First-principles data

Task: estimate the PET-MAD-S 1.6 (machine-learned potential) result for Si at the Sb position in rhombohedral In5NAs3Sb (R3m, no. 160) (1 out of 4).
Answer: substitution energy 0.80 eV

Q: What does r²SCAN give for the (10-10) surface of hexagonal Au3Ag3Al2 (P-62m, no. 189) (t_film = 12.5 Å)?
A: The density of states within about 0.2 eV of the Fermi level is 0.275 states/eV per atom.

Task: estimate the BEEF-vdW result for Y3NbRu4 (P4/mmm).
Answer: density of states within about 0.4 eV of the Fermi level 0.567 states/eV per atom

Task: estimate the GGA-PBEsol result for tetragonal Ba2CuO2IBr (I4mm, no. 107) (remark: doubtful: it relaxed to a cell whose proportions differ from the given one's by over 8%).
Answer: density of states within about 0.4 eV of the Fermi level 0.350 states/eV per atom

Q: What does HSE give for the (10-10) surface of hexagonal La2RuCo3 (P63/mmc, no. 194) (t_film = 4.4 Å) (remark: doubtful)?
A: The work function is 2.30 eV.

Task: estimate the HISS result for the (001) surface of Hf6MnZn5 (Immm) (13.7 Å film) (remark: doubtful: it includes the strain energy of another functional's geometry).
Answer: surface energy 2.02 J/m2

Q: What does r²SCAN give for tetragonal CuGa2Te4 (P-42m, no. 111)?
A: The calculated band gap is 0.00 eV.

Q: What does HSE12s give for the (10-10) surface of hexagonal La3Ir2PtSn3 (P-62m, no. 189) (t_film = 19.4 Å) (remark: doubtful: it includes the strain energy of another functional's geometry)?
A: The surface energy is 1.13 J/m2.

Q: What does OFR2 give for Hf2Bi3Sb3 (Cm)?
A: The density of states within about 0.4 eV of the Fermi level is 0.483 states/eV per atom.

Q: What does sX-LDA give for tetragonal CaAl2Te4 (I422, no. 97)?
A: The calculated band gap is 1.66 eV.

Q: What does r2SCAN+rVV10 give for a two-dimensional crystal of monoclinic Mn2GeBr6 (C2/m, no. 12) (2-layer stack)?
A: The electron affinity is 3.78 eV.

Q: What does HSE give for tetragonal Sc4IrZn3 (P4/mmm, no. 123)?
A: The density of states within about 0.4 eV of the Fermi level is 0.464 states/eV per atom.

Q: What does SG4 give for neutral antisite Ag on the Au sublattice (9-fold site) in orthorhombic Au8Ag3Ga2 (Cmmm, no. 65) (26 atoms/cell)?
A: The density of states within about 0.4 eV of the Fermi level is 0.309 states/eV per atom.

Task: estimate the r²SCAN result for CsSnBiI4Br2 (Cc).
Answer: mean electron mass 0.79 m_e

Q: What does MS1 give for a (001) slab of LaIrGe (~10 Å thick, indexed on the ordered crystal's axes)?
A: The density of states within about 0.2 eV of the Fermi level is 0.589 states/eV per atom.

Q: What does GGA-PBEsol give for Tl at the In position in rhombohedral ordered In0.25Al0.75P (R3m, no. 160) (1 out of 4)?
A: The substitution energy is 0.95 eV.

Task: estimate the vdW-DF2 result for Sn at the Si position (next to 2 Fe and 7 Zr) in orthorhombic Zr3Fe2Si3 (Cmcm, no. 63) (1 out of 18) (remark: doubtful: it includes the strain energy of another functional's geometry).
Answer: substitution energy 1.32 eV

Q: What does rSCAN give for the (11-20) surface of trigonal ordered KPbAs0.5Sb0.5 (P3m1, no. 156) (t_film = 8.8 Å)?
A: The electron affinity is 2.49 eV.

Q: What does PET-OMat-S (machine-learned potential) give for orthorhombic KAu3Sn3 (Pmmn, no. 59)?
A: The energy of formation is -0.31 eV/atom.

Q: What does SG4 give for a (0001) slab of CaY3 (thickness ≈ 11 Å, indexed as {0001} in the underlying hexagonal cell)?
A: The work function is 3.11 eV.

Task: estimate the HSE result for the (101) surface of tetragonal Ta5WRu4 (P4/mmm, no. 123) (t_film = 9.4 Å).
Answer: density of states within about 0.2 eV of the Fermi level 0.447 states/eV per atom

Q: What does BEEF-vdW give for Cd at the Cu position in tetragonal YScAgCu (P4mm, no. 99) (1 out of 8)?
A: The substitution energy is 0.19 eV.

Q: What does r²SCAN give for a neutral P vacancy (site 4 of 4) in triclinic Ga2AlP2As (P1, no. 1) (24 atoms per supercell, pure elements as reference)?
A: The defect formation energy is 3.67 eV.

Q: What does r²SCAN give for Se at the Cl position in tetragonal Ag2ZnCl4 (I-4, no. 82) (x_Se = 12.5%) (remark: doubtful)?
A: The lattice constant c is 10.93 Å.

Task: estimate the LDA result for neutral antisite Au on the In sublattice in tetragonal CrAu6In (P4/mmm, no. 123) (32 atoms/cell) (remark: not the ground state).
Answer: density of states within about 0.4 eV of the Fermi level 0.443 states/eV per atom, spin polarisation near the Fermi level 3.82 %, net spin moment of the cell 16.07 μB and largest spin moment on one atom 3.591 μB

Task: estimate the PET-OMat-S (machine-learned potential) result for monoclinic Ni5Pt3Sn8 (C2/m, no. 12).
Answer: energy of formation -0.37 eV/atom

Q: What does TM give for the (111) surface of cubic PdIn2 (Fm-3m, no. 225) (t_film = 14.7 Å) (remark: doubtful: it includes the strain energy of another functional's geometry)?
A: The surface energy is 0.99 J/m2.

Q: What does TM give for cubic Fe2CoGe (F-43m, no. 216)?
A: The energy of formation is -0.27 eV/atom.

Q: What does HSE give for the (110) surface of orthorhombic PtNiCu3 (Imm2, no. 44) (t_film = 8.4 Å)?
A: The density of states within about 0.2 eV of the Fermi level is 0.347 states/eV per atom.

Q: What does GGA-PBEsol give for neutral antisite Sn on the Ge sublattice (site 3 of 3) in rhombohedral ordered Sn0.25Ge0.75 (R-3m, no. 166) (32 atoms/cell)?
A: The density of states within about 0.4 eV of the Fermi level is 0.097 states/eV per atom.

Q: What does TASK give for Zr substituting for Ba in BaNiO3 (P63mc) (1 in 6)?
A: The calculated widest gap near the Fermi level is 0.968 eV and the calculated gap between filled and empty levels is 0.061 eV.

Q: What does HSE12s give for the (110) surface of cubic MnAl (Pm-3m, no. 221) (t_film = 14.4 Å)?
A: The calculated band gap is 0.00 eV.